[PET-OMat-S (machine-learned potential)] cubic Laves phase Ni2Ca: Hill shear modulus = 42.58 GPa, VRH Young's modulus = 110.7 GPa, C11 = 138.0 GPa, C12 = 68.83 GPa, C44 = 48.94 GPa, ν_VRH = 0.299
[MACE-MPA-0 (machine-learned potential)] HfWCTi in R3m: Hill shear modulus = 51.60 GPa, VRH Young's modulus = 139.9 GPa, C11 = 295.2 GPa, C12 = 115.7 GPa, C13 = 92.49 GPa, C33 = 265.8 GPa
[PET-OMAD-S (machine-learned potential)] Cu2LiAgTe2 in P-3m1: Hill shear modulus = 13.73 GPa, VRH Young's modulus = 38.22 GPa, C11 = 99.76 GPa, C12 = 42.00 GPa, C13 = 42.76 GPa, C33 = 79.87 GPa
[SevenNet-0+D3(BJ) (machine-learned potential)] ordered WSe1.25Te0.75 in P3m1: Hill shear modulus = 17.73 GPa, VRH Young's modulus = 48.01 GPa, C11 = 127.9 GPa, C12 = 78.82 GPa, C13 = 22.90 GPa, C33 = 57.14 GPa
[PET-OMat-S (machine-learned potential)] CoNiCu in P3m1: Hill shear modulus = 75.41 GPa, VRH Young's modulus = 198.1 GPa, C11 = 311.4 GPa, C12 = 129.2 GPa, C13 = 98.88 GPa, C33 = 319.2 GPa
[PET-OMAD-S (machine-learned potential)] Pb3Sn in C2/m (remark: doubtful): Hill shear modulus = 8.29 GPa, VRH Young's modulus = 23.35 GPa, ν_VRH = 0.408, polycrystalline P-wave velocity = 2.252 km s⁻¹, isotropic aggregate VS = 0.886 km s⁻¹, θD from the mean sound velocity = 97.17 K
[PET-OMat-S (machine-learned potential)] Heusler GaCo2Mn: Hill shear modulus = 101.4 GPa, VRH Young's modulus = 260.0 GPa, C11 = 278.6 GPa, C12 = 158.5 GPa, C44 = 144.1 GPa, ν_VRH = 0.282
[DFT (PBE)] YH3 (yttrium trihydride) in Pm-3m: Hill shear modulus = 14.67 GPa, VRH Young's modulus = 38.70 GPa, C11 = 99.15 GPa, C12 = 3.90 GPa, C44 = 4.76 GPa
[PBE+D3(BJ)] CdTe (cadmium telluride): Hill shear modulus = 10.48 GPa, VRH Young's modulus = 28.64 GPa, C44 = 15.35 GPa, isotropic aggregate VS = 1.359 km s⁻¹, θD from the mean sound velocity = 139.2 K; vs measured: shear modulus 14.2 GPa, Young's modulus 37 GPa (zincblende), C44 20.44 GPa (single crystal, 293 K, ultrasonic), transverse speed of sound 1.7 km/s (zincblende, 300 K), Debye temperature 160 K (zincblende, calorimetric, low-temperature limit)
[DFT (PBEsol)] BiCdLi in F-43m: Hill shear modulus = 18.08 GPa, VRH Young's modulus = 46.79 GPa, C11 = 55.10 GPa, C12 = 29.30 GPa, C44 = 22.66 GPa, ν_VRH = 0.294
[r2SCAN meta-GGA] Cd3HgS3Se in P3m1: Hill shear modulus = 16.04 GPa, VRH Young's modulus = 44.09 GPa, C11 = 81.88 GPa, C12 = 51.08 GPa, C13 = 42.67 GPa
[PET-OMAD-S (machine-learned potential)] GaBP2 in P-4m2: Hill shear modulus = 70.77 GPa, VRH Young's modulus = 176.1 GPa, C11 = 217.8 GPa, C12 = 46.89 GPa, C13 = 74.35 GPa, C33 = 206.1 GPa